With r2SCAN+rVV10 with HSE06 band edges, we obtain for the tetragonal CuAlSe2(110)/cubic ZnSe(110) interface an Ev(CuAlSe2) - Ev(ZnSe) of 0.366 eV and an Ec(CuAlSe2) - Ec(ZnSe) of 0.334 eV.
Calculations on Pc Ag2ZnSiS4(010) on Fd-3m Si(111) with r2SCAN+rVV10 with HSE06 band edges yield an Ev(Ag2ZnSiS4) - Ev(Si) of -1.57 eV and an Ec(Ag2ZnSiS4) - Ec(Si) of 0.292 eV.